Simulation summary

At the r2SCAN+rVV10 shifted to the HSE06 gap level, hexagonal K3P (tripotassium phosphide) [P63/mmc] shows a refractive index at 589 nm (across c) of 2.88 and a refractive index at 589 nm (along c) of 2.99.
At the r2SCAN+U+rVV10 shifted to the HSE06 gap level, CuNi2Br6 [P-1] shows a refractive index at 589 nm (at 39° from b) of 2.23, a refractive index at 589 nm (at 36° from c) of 2.47 and a refractive index at 589 nm (at 47° from a) of 2.59.
At the DFT (r2SCAN) level, monoclinic La4Ag2Au5 [P2/m] shows an electrons per atom (filled shells, La 5d) of 2.2, a band centre from the Fermi level (filled shells, La 5d) of -2.58 eV, an electrons per atom (filled shells, La 4f) of 0.2, a band centre from the Fermi level (filled shells, La 4f) of -2.43 eV, an electrons per atom (filled shells, Ag 4d) of 9.8 and a band centre from the Fermi level (filled shells, Ag 4d) of -5.14 eV.
At the DFT (r2SCAN) level, orthorhombic K3GaH6 [Cmc21] shows a volume of 17 Å³ per atom.